First-principles data

With harmonic transition-state theory on RPBE//rev-vdW-DF2, we obtain for the reaction MoO2I2* + Si* → MoO2I* + SiI* on the Mo(110) surface (remark: a bond is so stretched that an adsorbate may be little more than its pieces) a log10 k_b (s⁻¹ per site, unit coverages) at 300 °C of 7.1. With harmonic transition-state theory on optB88-vdW//rev-vdW-DF2, we obtain for SiFI3* dissociation to SiFI2* + I* over the hexagonal MoSi2(10-11) surface with Si termination (remark: the same calculation in rev-vdW-DF2 missed its lab check on barriers; an adsorbate has partly split; the surface itself rearranges) a log10 k_b (s⁻¹ per site, unit coverages) at 300 °C of -4.4. Calculations on the Ru(0001) surface reaction Ru(acac)3* + O* → Ru(CH3C(O)CHC(CH2)O)(acac)2* + OH* (acac: acetylacetonate) with harmonic transition-state theory on optB88-vdW//rev-vdW-DF2 (remark: the same calculation in rev-vdW-DF2 missed its lab check on barriers; close to its periodic image, so may depend on the cell's size; the barrier may be too low, as DFT didn't follow the whole path) yield a log10 k_b (s⁻¹ per site, unit coverages) at 300 °C of -4.6.